Computed values

Crystal	Symmetry	Case	Functional	Result
VGeSi	F222	+2.4% biaxial strain in the (010) plane	DFT (PBE)	a-axis lattice constant 4.797 Å; b 8.160 Å; c-axis length 8.751 Å; ρ_calc 5.881 g/cm³; nearest-neighbor distance averaged over all atoms 2.581 Å; shortest center-to-vertex distance in the Ge coordination polyhedron 2.575 Å
rhombohedral TiCrC2	R-3m	-1.2% [0001] uniaxial strain	DFT (PBEsol)	a-axis lattice constant 2.938 Å; c-axis length 14.25 Å; ρ_calc 5.792 g/cm³; nearest-neighbor distance averaged over all atoms 2.053 Å; shortest center-to-vertex distance in the Ti coordination polyhedron 2.108 Å; distance from Ti to its farthest first-shell neighbor 2.108 Å
Be2CoO3F	R-3c	-	PBE+U	a-axis lattice constant 4.899 Å; c-axis length 25.13 Å
Cr2PAs	P-6m2	-	DFT (PBE)	a-axis lattice constant 3.520 Å; c-axis length 5.563 Å; ρ_calc 5.838 g/cm³; nearest-neighbor distance averaged over all atoms 2.444 Å; shortest center-to-vertex distance in the As coordination polyhedron 2.501 Å; distance from As to its farthest first-shell neighbor 2.501 Å